{"compound": "ZrCl", "system": "neutral Zr vacancy in a sheet, 36-atom cell", "method": "r2SCAN", "remark": "doubtful", "work function [eV]": 4.62}
{"compound": "PdPtAs4", "space_group": "P21/c", "method": "PBEsol", "calculated band gap [eV]": 0.00}
{"compound": "bismuth orthoniobate", "space_group": "C2/c, #15", "system": "Sn(Nb), 1 in 4", "method": "r2SCAN+D3(BJ)-ATM", "substitution energy [eV]": 5.81}
{"compound": "gold indium antimonide (Au2In3Sb)", "space_group": "P-4m2, #115", "method": "HSE06", "formation energy [eV/atom]": -0.18}